According to DFT-PBEsol, Li3PSe4 (Pmn21) (-2.4% biaxial strain in the (010) plane, other dimensions held) (remark: doubtful: two programs disagree under PBEsol) has an energy difference ΔE with respect to the unstrained lattice of 5.114 meV per atom.

At the DFT-HSE06 level, La2TiZnAs2O2 (P-4m2) shows a density of states within about 0.2 eV of the Fermi energy of 0.348 states/eV per atom.

Experiment gives TiO2 (I41/amd) a refractive index of 2.6 (anatase, at 589 nm, natural mineral). At the optB88-vdW level, anatase (titanium dioxide) shows a strong-absorption onset (α = 10 μm⁻¹) of 2.874 eV, a reflectance at 589 nm of 25.23 %, a real refractive index (589 nm) of 3.018, an imaginary part of the refractive index at 589 nm of 0.001, a real refractive index (193 nm) of 2.372 and an imaginary part of the refractive index at 193 nm of 1.269.

According to DFT-r2SCAN, Ga₄PbSr₂Zn₃ (P4̄m2) (+0.8% uniaxial strain parallel to [110]) has a strain averaged over the two transverse directions of -0.175 %.